C8H14N2O7 (P-1); r2SCAN+rVV10 shifted to the HSE06 gap; direct absorption onset at α = 1 μm⁻¹: 5.62 eV; theoretical E_onset − Eg: 0.02 eV; direct absorption onset at α = 10 μm⁻¹: 5.63 eV; linear absorption coefficient (direct transitions, 589 nm): 0.00 per μm; maximum theoretical PV efficiency for a 0.5-micrometer-thick absorber (direct absorption only): 0.0 %
Rb4H2S (I41/amd); r2SCAN+rVV10 shifted to the HSE06 gap; direct absorption onset at α = 1 μm⁻¹: 3.98 eV; theoretical E_onset − Eg: 0.01 eV; direct absorption onset at α = 10 μm⁻¹: 4.01 eV; linear absorption coefficient (direct transitions, 589 nm): 0.00 per μm; maximum theoretical PV efficiency for a 0.5-micrometer-thick absorber (direct absorption only): 0.0 %
InVSbF6 (P3); r2SCAN+U+rVV10 shifted to the HSE06 gap; direct absorption onset at α = 1 μm⁻¹: 3.00 eV; theoretical E_onset − Eg: 0.30 eV; direct absorption onset at α = 10 μm⁻¹: 4.38 eV; linear absorption coefficient (direct transitions, 589 nm): 0.00 per μm; maximum theoretical PV efficiency for a 0.5-micrometer-thick absorber (direct absorption only): 4.3 %
KNaNdTaO5 (P4/nmm); r2SCAN shifted to the HSE06 gap (remark: 4f levels left out); direct absorption onset at α = 1 μm⁻¹: 5.95 eV; theoretical E_onset − Eg: 0.97 eV; direct absorption onset at α = 10 μm⁻¹: 6.51 eV; linear absorption coefficient (direct transitions, 589 nm): 0.00 per μm; maximum theoretical PV efficiency for a 0.5-micrometer-thick absorber (direct absorption only): 0.0 %